DFT results

With DFT-r2SCAN, we obtain for the silver scandium vanadium telluride AgScV$_{2}$Te$_{4}$ (space group R3m, No. 160) (remark: without scattering by spins) a lattice thermal conductivity along a at 300 K by the Boltzmann equation in r2SCAN of 1.22 W/(m K), a lattice thermal conductivity along b at 300 K by the Boltzmann equation in r2SCAN of 1.22 W/(m K), a lattice thermal conductivity along c at 300 K by the Boltzmann equation in r2SCAN of 0.69 W/(m K), a mean lattice thermal conductivity with one isotope of each element at 300 K by the Boltzmann equation in r2SCAN of 1.05 W/(m K) and a lattice thermal conductivity in its best direction at 300 K by the Boltzmann equation in r2SCAN of 1.22 W/(m K).
Calculations on the zinc tin selenide ZnSnSe$_{3}$ (space group C222$_{1}$, No. 20) with r²SCAN+rVV10 yield a shear modulus of 20 GPa and a Young's modulus of 49 GPa.
With DFT-r2SCAN, we obtain for the (30-31) surface of D019 Ti3Ga (space group P63/mmc) a surface energy of 2.09 J/m².
Calculations on the cesium aluminum oxide CsAlO$_{2}$ (space group C2/c, No. 15) with DFT-r2SCAN yield a density of 3.89 g/cm³, an energy above competing phases of 144 meV/atom and a cohesive energy of 5.12 eV/atom.
Calculations on a (111) slab of cobalt oxide CoO$_{2}$ (space group Pbcn, No. 60) with DFT-r2SCAN yield a surface energy of 1.43 J/m².
With DFT-r2SCAN, we obtain for ZnAlSbTe (space group Pca2$_{1}$, No. 29) a magnetic moment of 0.00 μB per atom.
Calculations on HfNb2O7 (space group C2/c) with DFT-HSE06 (remark: without LO-TO splitting) yield a highest zone-center phonon of 962 cm⁻¹.
Calculations on the copper tantalum telluride Cu$_{3}$TaTe$_{4}$ (space group I$\bar{4}$c2, No. 120) with DFT-r2SCAN yield a formation energy of -0.25 eV per atom.
With DFT-r2SCAN, we obtain for Cs3TlHf2O6 (space group Ama2) an electronic permittivity by r2SCAN of 3.64.
Calculations on the copper beryllium cobalt oxide CuBe$_{4}$CoO$_{6}$ (space group R$\bar{3}$m, No. 166) (temperature: 300) with r²SCAN+U yield a lattice thermal conductivity along c at 300 K by the Boltzmann equation in r2SCAN+U of 41.02 W/(m K).
Calculations on the hafnium titanium nitride Hf$_{2}$TiN (space group Immm, No. 71) with DFT-r2SCAN yield a bulk modulus of 166 GPa.
Calculations on CdP2 (space group Pna21) with derived from AMSET without the carriers' screening of phonons (r²SCAN's bands fitted to HSE06's, with spin-orbit coupling), and from the phonons' Boltzmann equation (r²SCAN) yield a peak figure of merit with electrons at 900 K for the lattice scaled from 300 K of 0.6.
Calculations on Cs2ZnSF2 (space group Pnma) with DFT-r2SCAN yield an electronic permittivity by r2SCAN of 2.92.
Calculations on the rhodium gallium antimonide Rh$_{5}$Ga$_{5}$Sb (space group P3m1, No. 156) with r²SCAN+rVV10 yield a density of 9.97 g/cm³, an energy above competing phases of 49 meV/atom, a cohesive energy of 4.92 eV/atom and a states at Fermi level of 0.20 per eV per atom.
With DFT-HSE06, we obtain for ScAl3O6 (space group Cm) (temperature: 300, grain: 20) a lattice thermal conductivity along c at 300 K by the Boltzmann equation in HSE06 of 16.12 W/(m K).
Calculations on LiTiS2 (space group P63/mmc) with DFT-r2SCAN yield a formation energy of -1.60 eV per atom.
With DFT-r2SCAN, we obtain for a (10$\bar{1}$0) slab of scandium tantalum nitride ScTaN$_{2}$ (space group P6$_{3}$/mmc, No. 194) a work function of 3.36 eV.
With DFT (LDA), we obtain for Hg$_{6}$Cd intermetallic (space group R$\bar{3}$, No. 148) a volume of 22.2 Å³ per atom.
Calculations on the (101) surface of Mg3PdP2 (space group P-4m2) with DFT-r2SCAN (remark: may be polar) yield a surface energy of 0.67 J/m².
Calculations on the magnesium rhodium iridium sulfide MgRhIrS$_{4}$ (space group Imma, No. 74) (temperature: 300) with DFT-HSE06 yield a lattice thermal conductivity along c at 300 K by the Boltzmann equation in HSE06 of 29.05 W/(m K).
With DFT-r2SCAN, we obtain for a (211) slab of Mg$_{4}$Pt$_{7}$Ga$_{6}$ intermetallic (space group Im$\bar{3}$m, No. 229) a work function of 4.19 eV.
Calculations on theta-TaN with DFT-r2SCAN yield a shear modulus of 258 GPa and a Young's modulus of 624 GPa. In experiments on TaN (hexagonal), the Young's modulus is 590 GPa.
Calculations on CaTm$_{3}$HO$_{2}$F$_{6}$ (space group P2$_{1}$/m, No. 11) with DFT-r2SCAN yield a bulk modulus of 102 GPa.
Calculations on CmFeB (space group P4/nmm, No. 129) with DFT-r2SCAN yield a shear modulus of 30 GPa and a Young's modulus of 78 GPa.